| crystal | space group | functional | result |
|---|---|---|---|
| [OV]⁰ point defect in the 3C polytype of SiC at (0, 0, −1) percent strain | - | ΔSCF r2SCAN | zero-phonon transition energy 1.153 eV |
| Ra3BiN | Pm-3m | r2SCAN+rVV10 | total magnetic moment per atom 0.00 μB per atom |